Simulation summary

Calculations on the (11-20) surface of Al4P3As in R3m (5.9 Å film) with DFT-PBEsol yield a calculated smallest direct gap of 0.283 eV. Calculations on the (110) surface plane of pyrite-type zinc diselenide (8.8 Å thick layer) with PBE0@PBE yield a calculated smallest direct gap of 2.611 eV. Calculations on Sb2Se2Te in R3m with GLLB-SC yield a calculated smallest direct gap of 0.463 eV. With HSE06@PBE, we obtain for a sheet of HfPtS2Se2 in Pm (layer number N = 1) a calculated smallest direct gap of 1.699 eV. With HSE06@PBE, we obtain for a sheet of ordered In0.5Ga0.5S in R3m (N = 3 layers) a calculated smallest direct gap of 1.945 eV. Calculations on the (001) surface plane of GaAlS3 in C2/m (20.6 Å thick layer) with HSE06@PBE yield a calculated smallest direct gap of 2.470 eV. With DFT-PBE, we obtain for the (001) surface plane of ordered Ge0.5Si0.5O2 in P2/c (9.3 Å thick layer) a calculated smallest direct gap of 3.129 eV. Calculations on the (010) surface plane of Lu2Se3 (lutetium(III) selenide) in Immm (8.3 Å thick layer) with PBE0@PBE yield a calculated smallest direct gap of 3.268 eV.